First-principles data

Q: What does rSCAN give for InGaAs2 (P4/mmm) (remark: doubtful: it includes the strain energy of another functional's geometry)?
A: The alloy formation enthalpy from the Fm-3m parent compounds InAs and GaAs is 41.18 meV per atom.